Computed values

When an As substitutional on Ge (As_Ge) in Pd2SrGe2 in I4/mmm (doped with 25% arsenic) is calculated with MS2, the DOS within ~0.4 eV of EF is 0.521 states/eV per atom.
When an isolated sheet of WNbSe4 is calculated with PBEsol, the DOS within ~0.4 eV of EF is 0.527 states/eV per atom.
We ran rev-vdW-DF2 on Ti2CGe MAX phase in P63/mmc and found that its DOS within ~0.4 eV of EF is 0.428 states/eV per atom.
When bcc Ta is calculated with vdW-DF-cx, the DOS within ~0.4 eV of EF is 1.268 states/eV per atom.
We ran PBEsol on a Sn substitutional on Si (Sn_Si) in tetragonal WSi2 (10% Sn doping, +2% biaxial strain in the (001) plane) and found that its DOS within ~0.4 eV of EF is 0.139 states/eV per atom.
When Ga4Sb3P in P-43m is calculated with LDA, the DOS within ~0.4 eV of EF is 0.048 states/eV per atom.
We ran LDA on a neutral Ag-on-Mg antisite defect (Ag_Mg) in AgMgSb in I-4m2 (biaxially strained by +1.2% in the (001) plane, cell of 24 atoms) and found that its DOS within ~0.4 eV of EF is 0.196 states/eV per atom.
We ran PBEsol on a Cl substitutional on O (Cl_O) (next to 1 Ta and 2 W) in WTaO4 in Cmmm (doped with 25% chlorine) and found that its DOS within ~0.4 eV of EF is 0.392 states/eV per atom.
When Hf5NbC2N4 in P-3m1 is calculated with r2SCAN, the DOS within ~0.4 eV of EF is 0.278 states/eV per atom.
We ran LDA on a neutral Ni vacancy defect (Vac_Ni) (site 2 of 2) in Ni4LaNaSi2 in P-6m2 (simulation box of 32 atoms) and found that its DOS within ~0.4 eV of EF is 0.648 states/eV per atom.
When an isolated sheet of SnHfTe2Se2 is calculated with PBE, the DOS within ~0.4 eV of EF is 0.289 states/eV per atom.
When MoTaV2Si4 in Pmm2 is calculated with r2SCAN+D3(BJ)-ATM, the DOS within ~0.4 eV of EF is 0.546 states/eV per atom.
We ran r2SCAN+rVV10 on As substituting for Se (site 2 of 5) in Ta2W2Se5Te3 in P3m1 (1 in 15) (remark: doubtful) and found that its DOS within ~0.4 eV of EF is 0.447 states/eV per atom.
We ran PBE on a neutral Pt vacancy in C15 NaPt2 in Fd-3m (24-atom cell) (remark: doubtful) and found that its DOS within ~0.4 eV of EF is 0.466 states/eV per atom.
We ran r2SCAN+rVV10 on SnWS2Se2 in P3m1 and found that its DOS within ~0.4 eV of EF is 0.206 states/eV per atom.
When a neutral Sn-on-Ge antisite (site 5 of 6) in SnGe3 in P3m1 (32-atom cell) is calculated with r2SCAN+rVV10 (remark: doubtful), the DOS within ~0.4 eV of EF is 0.116 states/eV per atom.